Simulation summary

| Crystal | Case | Theory | Remark | Arrhenius activation energy of the reaction from the adsorbed state (400 °C) [eV] |
|---|---|---|---|---|
| amorphous SiO$_2$ with 4.1 OH per 100 Å² of surface | reaction [C7H5O2]* + MoO2Cl2 → Cl* + [C7H5O2]MoO2Cl at a full inhibitor layer of benzoic acid (bound by PhCOOH + OH* → C7H5O2* + H2O; 3.4 per nm²), 1.45 nm² slab cell, gas phase at 10 Pa | transition-state theory on r²SCAN+rVV10 | not checked against measurements; a higher saddle may lie on the way; from a constrained structure, not a true saddle; one patch of a glass that a learned potential made; the slab has a lower form; with estimated vibrations | 1.45 |